Mg-Ag compound MgAg<sub>2</sub> (space group Fd-3m, #227) | rVV10 | lowest optical phonon at the zone centre (negative if imaginary): -37.16 cm⁻¹
Cs2PdC2 (space group P-3m1) | DFT-LDA | lowest optical phonon at the zone centre (negative if imaginary): 27.04 cm⁻¹ | mean electronic relative permittivity: 5.554 | long-wavelength refractive index (mean over directions): 2.357
NiSi (nickel silicide) (space group Pmmn, #59) | r²SCAN | lowest optical phonon at the zone centre (negative if imaginary): 180.8 cm⁻¹
AcH<sub>2</sub> (actinium hydride) (space group Fm-3m, #225), -1.5% [111] uniaxial strain | GGA-PBEsol | lowest optical phonon at the zone centre (negative if imaginary): 818.5 cm⁻¹
BeSO4 (space group I-4), at 2 GPa | GGA-PBE | lowest optical phonon at the zone centre (negative if imaginary): 182.0 cm⁻¹ | mean electronic relative permittivity: 2.439
TeMoO<sub>6</sub> (space group P4mm, #99) | GGA-PBEsol | lowest optical phonon at the zone centre (negative if imaginary): -105.4 cm⁻¹
HfZrN<sub>2</sub> (hafnium zirconium nitride) (space group P4/mmm, #123), under biaxial strain of -3% in the (001) plane, other dimensions fixed | PET-MAD-S 1.6 (machine-learned potential) | lowest optical phonon at the zone centre (negative if imaginary): 133.3 cm⁻¹
Mg<sub>3</sub>ZnO<sub>4</sub> (magnesium zinc oxide) (space group Pm-3m, #221), under biaxial strain of +2% in the (001) plane, other dimensions fixed | DFT-LDA (remark: doubtful) | lowest optical phonon at the zone centre (negative if imaginary): 172.0 cm⁻¹
SnCO4 (space group C2) | SevenNet-0 (machine-learned potential) | lowest optical phonon at the zone centre (negative if imaginary): 21.67 cm⁻¹
C, 2D sheet, ε<sub>yy</sub> = +2%, other strain components zero, y in-plane and ⊥ shortest lattice vector | GGA-PBEsol | lowest optical phonon at the zone centre (negative if imaginary): 875.8 cm⁻¹
AgLiClBr (space group P3m1, #156), ε<sub>biax</sub> = +1% in the (10-10) plane | GGA-PBE | lowest optical phonon at the zone centre (negative if imaginary): 39.25 cm⁻¹
LiNi<sub>3</sub>Cu<sub>3</sub>Ge (lithium nickel copper germanide) (space group Amm2, #38) | MACE-MPA-0 (machine-learned potential) | lowest optical phonon at the zone centre (negative if imaginary): 90.11 cm⁻¹
1T-PtSe2 (space group P-3m1), +2.4% uniaxial strain along [1-100] | PBE+D3(BJ) | lowest optical phonon at the zone centre (negative if imaginary): 151.3 cm⁻¹
Mg<sub>2</sub>SSe (space group P-4m2, #115) | GGA-PBE | lowest optical phonon at the zone centre (negative if imaginary): 103.1 cm⁻¹ | mean electronic relative permittivity: 4.343 | long-wavelength refractive index (mean over directions): 2.084 | birefringence (extraordinary less ordinary index): 0.001
Al<sub>4</sub>Sb<sub>3</sub>As (space group Amm2, #38), ε<sub>biax</sub> = +0.8% in the (001) plane | PET-OMAD-S (machine-learned potential) | lowest optical phonon at the zone centre (negative if imaginary): 52.79 cm⁻¹
Nb2CN (space group Pmm2), -2% biaxial strain in the (100) plane | GGA-PBE | lowest optical phonon at the zone centre (negative if imaginary): 191.4 cm⁻¹
Si<sub>2</sub>GeSn (space group P-4m2, #115), ε<sub>biax</sub> = +1% in the (001) plane | GGA-PBEsol | lowest optical phonon at the zone centre (negative if imaginary): 70.94 cm⁻¹
Sr<sub>2</sub>HfTiO<sub>6</sub> (strontium hafnium titanium oxide) (space group P4/m, #83) | MACE-MPA-0 (machine-learned potential) | lowest optical phonon at the zone centre (negative if imaginary): -249.3 cm⁻¹
Ca<sub>2</sub>SnO<sub>4</sub> (calcium tin oxide) (space group Pbam, #55), -0.5% [001] uniaxial strain | GGA-PBE | lowest optical phonon at the zone centre (negative if imaginary): 100.3 cm⁻¹
Y<sub>2</sub>ScAlN<sub>4</sub> (yttrium scandium aluminum nitride) (space group R-3m, #166) | PET-OMAD-S (machine-learned potential) | lowest optical phonon at the zone centre (negative if imaginary): 102.1 cm⁻¹
MgCdZnTe<sub>3</sub> (magnesium cadmium zinc telluride) (space group P3m1, #156), ε<sub>biax</sub> = +1% in the (0001) plane | GGA-PBE | lowest optical phonon at the zone centre (negative if imaginary): 29.34 cm⁻¹
HfSi (hafnium silicide) (space group Cmmm, #65) | GGA-PBE | lowest optical phonon at the zone centre (negative if imaginary): 88.57 cm⁻¹
nitratine (NaNO<sub>3</sub>) (space group R-3c, #167), at 4 gigapascals | GGA-PBEsol | lowest optical phonon at the zone centre (negative if imaginary): 36.84 cm⁻¹
GeCr<sub>2</sub>O<sub>4</sub> (space group Fd-3m, #227) | SevenNet-l3i5 (machine-learned potential) (remark: not the ground state) | lowest optical phonon at the zone centre (negative if imaginary): 128.7 cm⁻¹